crystal & space group & method & bulk modulus [GPa] \\
\hline
Mo5TaTi2 & #139 & EAM (force field) & 209 \\
Rh2ScSi2 & #139 & GGA-PBEsol & 178 \\
Zn6SSe2Te3 & Pm & MACE-MPA-0 (machine-learned potential) & 50 \\
Ge3HfO8 & C2/m & r²SCAN & 244 \\